DFT results

| compound | system | theory | result |
|---|---|---|---|
| rocksalt-structured AlN with 12.5% of its cation sites taken by Ga and 12.5% by La | zero pressure, one Al36Ga6La6N48 SQS | r2SCAN+rVV10 | mean Al charge state from Bader partitioning, positive for electron loss 2.50 e; mean La charge state from Bader partitioning, positive for electron loss 1.85 e; mean Ga charge state from Bader partitioning, positive for electron loss 1.64 e; mean N charge state from Bader partitioning, positive for electron loss -2.31 e |
| layered hexagonal (held flat) AlN with Zn on 16.7% of the cation sites and Zr on 16.7% of the cation sites | clamped to the wurtzite phase's (0001) plane at +3% biaxial strain, one quasi-random Al32Zn8Zr8N48 cell | r2SCAN+rVV10 | mean Al charge state from Bader partitioning, positive for electron loss 2.52 e; mean Zn charge state from Bader partitioning, positive for electron loss 1.12 e; mean Zr charge state from Bader partitioning, positive for electron loss 2.30 e; mean N charge state from Bader partitioning, positive for electron loss -2.25 e |
| wurtzite AlN with 8.33% Ca and 8.33% Zr on the cation sublattice | (0001) film, -2% epitaxial strain, one Al40Ca4Zr4N48 SQS supercell | r2SCAN+rVV10 | mean Al charge state from Bader partitioning, positive for electron loss 2.50 e |
| rock salt AlN with As on 8.33% of the anion sites | Al48N44As4 supercell, zero stress | r2SCAN+rVV10 | mean Al charge state from Bader partitioning, positive for electron loss 2.51 e; mean N charge state from Bader partitioning, positive for electron loss -2.53 e; mean As charge state from Bader partitioning, positive for electron loss -2.34 e |
| orthorhombic antipolar Hf0.25Zr0.75O2 (space group No. 61, Pbca) containing aluminum on 6.25% of its cation sites and charge-balancing oxygen vacancies on 1.56% of its O sites | zero pressure, one Zr23Hf7Al2O63 SQS | r2SCAN+rVV10 | mean Al charge state from Bader partitioning, positive for electron loss 2.59 e; mean Zr charge state from Bader partitioning, positive for electron loss 2.69 e; mean Hf charge state from Bader partitioning, positive for electron loss 2.73 e; mean O charge state from Bader partitioning, positive for electron loss -1.37 e |
| Al0.75Sc0.25N, layered hexagonal, buckling suppressed by constraint, Hf dopant on 6.25% and compensating V_cation on 2.08% of cation sites | epitaxial constraint: wurtzite-phase (0001), biaxial strain -1%, single quasirandom configuration, Al32Sc12Hf3N48 | r2SCAN+rVV10 | mean Al charge state from Bader partitioning, positive for electron loss 2.52 e; mean Sc charge state from Bader partitioning, positive for electron loss 1.85 e; mean Hf charge state from Bader partitioning, positive for electron loss 2.33 e; mean N charge state from Bader partitioning, positive for electron loss -2.29 e |
| zinc blende AlN with Sr on 8.33% of the cation sites and Si on 8.33% of the cation sites | stress-free, one quasi-random Al40Sr4Si4N48 cell | r2SCAN+rVV10 | mean Al charge state from Bader partitioning, positive for electron loss 2.48 e; mean Si charge state from Bader partitioning, positive for electron loss 3.11 e; mean Sr charge state from Bader partitioning, positive for electron loss 1.40 e; mean N charge state from Bader partitioning, positive for electron loss -2.45 e |
| zb-AlN:Be,Si with Be on 8.33% and Si on 8.33% of cation sites | zero pressure, one Al40Be4Si4N48 SQS | r2SCAN+rVV10 | mean Al charge state from Bader partitioning, positive for electron loss 2.49 e; mean Si charge state from Bader partitioning, positive for electron loss 3.14 e; mean Be charge state from Bader partitioning, positive for electron loss 1.73 e; mean N charge state from Bader partitioning, positive for electron loss -2.48 e |
| h-BN-like Al0.67Sc0.33N with 16.7% Y substitution on the cation sublattice, layers constrained to be planar | epitaxial constraint: wurtzite-phase (0001), biaxial strain +2%, single quasirandom configuration, Al24Sc16Y8N48 | r2SCAN+rVV10 | mean Al charge state from Bader partitioning, positive for electron loss 2.49 e; mean Sc charge state from Bader partitioning, positive for electron loss 1.87 e; mean Y charge state from Bader partitioning, positive for electron loss 1.95 e; mean N charge state from Bader partitioning, positive for electron loss -2.20 e |
| layered hexagonal (held flat) AlN with Sr on 25% of the cation sites and Ti on 25% of the cation sites | stress-free, one quasi-random Al24Sr12Ti12N48 cell | r2SCAN+rVV10 | mean Al charge state from Bader partitioning, positive for electron loss 2.48 e; mean Sr charge state from Bader partitioning, positive for electron loss 1.41 e; mean Ti charge state from Bader partitioning, positive for electron loss 2.01 e; mean N charge state from Bader partitioning, positive for electron loss -2.09 e |
| layered hexagonal (held flat) Al0.75Sc0.25N with Mg on 8.33% of the cation sites and Ti on 8.33% of the cation sites | stress-free, one quasi-random Al28Sc12Ti4Mg4N48 cell | r2SCAN+rVV10 | mean Al charge state from Bader partitioning, positive for electron loss 2.51 e; mean Ti charge state from Bader partitioning, positive for electron loss 2.06 e; mean Sc charge state from Bader partitioning, positive for electron loss 1.88 e; mean Mg charge state from Bader partitioning, positive for electron loss 1.70 e; mean N charge state from Bader partitioning, positive for electron loss -2.25 e |
| zinc blende Al0.75Sc0.25N with Ca on 2.08% of the cation sites and O on 2.08% of the anion sites | stress-free, one quasi-random Al35Sc12CaN47O cell | r2SCAN+rVV10 | mean Al charge state from Bader partitioning, positive for electron loss 2.48 e; mean Sc charge state from Bader partitioning, positive for electron loss 1.86 e; mean Ca charge state from Bader partitioning, positive for electron loss 1.42 e; mean N charge state from Bader partitioning, positive for electron loss -2.32 e; mean O charge state from Bader partitioning, positive for electron loss -1.65 e |